According to HSE06 with spin-orbit coupling where it matters, over all directions, altaite (PbTe) (carriers: electrons) has an electron band mass of 0.05 mₑ. Measurements on PbTe (Fm-3m) find an electron mass of 0.21 m_e (halite, density-of-states).